According to HSE06@PBE, a sheet of Sb2S3 (antimony trisulfide) (+1.6% uniaxial strain along a shortest lattice vector) has a conduction band minimum below the vacuum level of 5.1 eV.